DFT results

According to r2SCAN meta-GGA, Cs2MgI4 [I4/mmm] has a static permittivity of 8.3.
At the r2SCAN meta-GGA level, orthorhombic LaBiGa2O6 [Imm2, orthorhombic] shows a static permittivity of 71.9.
According to r²SCAN+D3(BJ)-ATM, cubic BeZn3S4 [P-43m, cubic] has a static permittivity of 8.2.
At the GGA-PBEsol level, cubic Ba2ZrSnO6 [Fm-3m, cubic] shows a static permittivity of 28.6.